Simulation summary

trigonal AlLiRb$_2$H$_6$ [P$\bar{3}$m1] by DFT-r2SCAN => average H$_2$ desorption energy for complete release 1.07 eV per molecule, theoretical gravimetric H$_2$ release capacity 2.87 %
cubic RuCa$_2$H$_6$ [Fm$\bar{3}$m] by DFT-r2SCAN => average H$_2$ desorption energy for complete release 2.14 eV per molecule, theoretical gravimetric H$_2$ release capacity 3.23 %